Simulation summary

formula & symmetry & system & method & remark & result \\
\hline
monoclinic CaS$_{2}$C$_{2}$N$_{2}$ & C2/c & La-on-Ca substitution (La$_{\mathrm{Ca}}$) & DFT-HSE06 & - & E(1−/1+) - E$_{VBM}$ 3.48 eV; E$_{CBM}$ - E(1−/1+) 1.12 eV \\
monoclinic AgSO$_{3}$F & P2$_{1}$ & antisite O on the F sublattice (O$_{\mathrm{F}}$), Wyckoff site 2a, x = 0.26, y = 0.12, z = 0.53 & DD-RSH-CAM & further charges may be stable & E(1−/0) - E$_{VBM}$ 2.69 eV; E$_{CBM}$ - E(1−/0) 4.69 eV \\